First-principles data

YSi (space group Cmcm), interstitial O next to a vacancy of Si by RPBE (remark: not checked against measurements) => formation energy above that of the most favorable O site, at the Y-rich extreme where the formation energy of a native defect falls to zero 0.00 eV, formation energy above that of the most favorable O site, at the Si-rich extreme where the formation energy of a native defect falls to zero 2.32 eV, defect formation energy relative to the lowest-energy O site, with chemical potentials halfway between their extremes 0.71 eV
LuSi (space group Cmcm), interstitial O next to a vacancy of Lu by r2SCAN (remark: not checked against measurements; probably only metastable against splitting into two defects) => formation energy above that of the most favorable O site, at the Lu-rich extreme where the formation energy of a native defect falls to zero 5.54 eV, formation energy above that of the most favorable O site, at the Si-rich extreme where the formation energy of a native defect falls to zero 0.93 eV, defect formation energy relative to the lowest-energy O site, with chemical potentials halfway between their extremes 2.71 eV